Crystal & System & Functional & Remark & Electron work function [eV] \\
\hline
clean W(110) surface & full inhibitor layer of ethanethiol (bound by EtSH → C2H5S* + ½ H2), 1.48 nm² cell, 6.1 molecules per nm² & r2SCAN+rVV10 & the full layer's count is a toss-up & 2.93 \\